Simulation summary

Task: estimate the rev-vdW-DF2 result for B<sub>4</sub>N<sub>2</sub>PSb (No. 8).
Answer: enthalpy of formation -0.05 eV per atom

Task: estimate the PET-OMat-S (machine-learned potential) result for CoPtNi<sub>2</sub>Cu<sub>4</sub> (No. 107).
Answer: C<sub>44</sub> 94.75 GPa, ν<sub>H</sub> 0.343, longitudinal sound velocity v<sub>l</sub> (polycrystalline) 4.864 km/s, shear sound speed (polycrystalline) 2.381 km/s and Debye temperature derived from elastic moduli 348.0 K

Task: estimate the DFT (LDA) result for PtCu2Al (P4/mmm).
Answer: density of states within about 0.2 eV of the Fermi energy 0.400 states/eV per atom and average v<sub>F</sub> 6.453 10⁵ m/s

Task: estimate the DFT (PBEsol) result for RbPtF<sub>6</sub> (No. 166).
Answer: enthalpy of formation -1.77 eV per atom

Task: estimate the HSE12s result for FeGaO<sub>4</sub> (No. 109) (+1.6% biaxial strain in the (001) plane).
Answer: max. atomic spin moment m<sub>s</sub> 3.210 μB

Task: estimate the r2SCAN+D4 result for Al<sub>4</sub>P<sub>3</sub>Bi (No. 121).
Answer: calculated minimum direct energy gap 1.338 eV

Q: What does BEEF-vdW give for Sc<sub>4</sub>AgNi<sub>2</sub>Zn (No. 166)?
A: The density of states within about 0.2 eV of the Fermi energy is 0.791 states/eV per atom.

Q: What does WC give for ordered PbTe<sub>0.5</sub>S<sub>0.5</sub> (No. 123)?
A: The enthalpy of formation is -0.46 eV per atom.